Computed values

Ba$_2$TiSnO$_6$ (Fm$\bar{3}$m) by DFT (PBE) (remark: doubtful: it includes the strain energy of another functional's geometry) → excess enthalpy over a mechanical mixture of R3m BaTiO$_3$ and R3m BaSnO$_3$ -4.860 meV atom⁻¹